Mo2TiGe6 (C222), silicon replacing germanium (next to 5 Ge, 2 Mo and 3 Ti), 1 out of 24 / LDA (remark: doubtful: it includes the strain energy of another functional's geometry) / ΔE_sub: -0.33 eV
Ga2TeS, Ge substituting for Ga (next to 1 Ga, 1 S and 2 Te) in a sheet, 1 in 16 / WC (remark: doubtful: it includes the strain energy of another functional's geometry) / ΔE_sub: 1.24 eV
merenskyite (PdTe2), rhenium replacing palladium, 1 out of 9 / HSE06 (remark: doubtful: it includes the strain energy of another functional's geometry) / ΔE_sub: 2.05 eV
IrW3Ta4 (Pmmm), titanium replacing tantalum (next to 2 Ir and 6 W), 1 out of 16 / PBEsol / ΔE_sub: -0.16 eV